{"compound": "monoclinic HfO2", "space_group": "P21/c", "system": "interstitial Ir, charge 0, spin 1/2, about C1 symmetry", "method": "HSE06", "remark": "this charge is never the stable one", "total spin population on the Hf atoms [electrons]": 0.08, "total spin population on the Ir atoms [electrons]": 0.58, "total spin population on the O atoms [electrons]": 0.34}